First-principles data

amorphous InGaZnO4 quenched at 270 K/ps, O atom (bonded to 1 In, 1 Ga and 1 Zn at 1.84 to 2.13 Å) (the lower in coupling of 2 such), undefected host, quenched structure no. 5
functional: LAK on r2SCAN geometries
remark: such values missed their lab check; a learned potential made the glass
quadrupole coupling C_Q of ¹⁷O: 4.66 MHz

a-InZnO (In:Zn = 1:2), O atom (bonded to 1 In and 3 Zn; 3.08 Å from the defect) at interstitial H (charge -1; as H on metal; nearest metals Zn at 1.6 Å, In at 2.0 Å, Zn at 2.3 Å, Zn at 2.8 Å and In at 3.3 Å)
functional: LAK on r2SCAN geometries
remark: such values missed their lab check; a learned potential made the glass; usually not the lowest form at this charge
quadrupole coupling C_Q of ¹⁷O: -1.40 MHz